Calculated properties

WC predicts that Ni2Sr2SbAsN in P1 has a D(E) averaged from about 0.4 eV below to about 0.4 eV above EF of 0.609 states/eV per atom. r²SCAN predicts that neutral antisite Ga on the Zr sublattice (GaZr) in GaZr2Sb3 in P-4m2 (24-atom cell) has a D(E) averaged from about 0.4 eV below to about 0.4 eV above EF of 0.463 states/eV per atom. GGA-PBEsol predicts that a substitutional I impurity at the Se site (ISe) in In3Se in R-3m (1 in 7) has a D(E) averaged from about 0.4 eV below to about 0.4 eV above EF of 0.402 states/eV per atom. r²SCAN predicts that CuNi14Cr in P4/mmm has a D(E) averaged from about 0.4 eV below to about 0.4 eV above EF of 1.163 states/eV per atom, a spin polarisation in the vicinity of the Fermi level of -47.71 % and a highest spin moment of any atom of 2.693 μB. revTPSS gives Ru2Ni3Al2Si3 in Amm2 a D(E) averaged from about 0.4 eV below to about 0.4 eV above EF of 0.304 states/eV per atom. HSE gives ZnZrSc2 in P4/mmm a D(E) averaged from about 0.4 eV below to about 0.4 eV above EF of 0.760 states/eV per atom. HISS predicts that Ba substituting for La in La2BiS in R-3m (1 in 14) has a D(E) averaged from about 0.4 eV below to about 0.4 eV above EF of 0.348 states/eV per atom. WC gives a substitutional Sb impurity at the Te site (SbTe) in HgAg2GeS2Te2 in Fmm2 (1 in 8) a D(E) averaged from about 0.4 eV below to about 0.4 eV above EF of 0.158 states/eV per atom.